DFT-r2SCAN gives VMoB3 in No. 12 (2 + 2 superlattice) a mean distance from V to its 7 nearest neighbours of 2.290 Å and a mean distance from Mo to its 7 nearest neighbours of 2.320 Å.

DFT-r2SCAN predicts that TiVB2 in Pmc21 (1 + 1 superlattice) has a mean distance from V to its 7 nearest neighbours of 2.306 Å.